Simulation summary

## monoclinic zirconia in P2_1/c, monoclinic, Si_Zr-La_Zr associate, charge 0, spin 1/2, about C1 symmetry, nucleus: Zr with 7 O at 2.03 to 2.24 Å, 2.22 Å from the atom with the most spin
DD-PBE0 on HSE06 geometries results
remark: a lower, rearranged state exists
quadrupole interaction constant eQV_zz/h for zirconium-91: 29.8 MHz
spin-up minus spin-down electron count in the atom's Voronoi cell: -0.008 electrons